Simulation summary

r2SCAN+rVV10 predicts that LaPt (Fm-3m) has a ΔE vs. competing phases of 47 meV/atom, an atomization energy per atom of 6.37 eV per atom and an electronic density of states at the Fermi level N(E$_F$) of 0.51 per eV per atom.